DFT results

AlAs0.5625Sb0.4375/In0.5625Ga0.4375As on InP(001) | HSE06+SOC | conduction band lineup (second layer measured from the first layer) -0.847 eV | valence band lineup (first layer measured from the second layer) -0.105 eV | computed bandgap of the first layer 1.553 eV | computed bandgap of the second layer 0.601 eV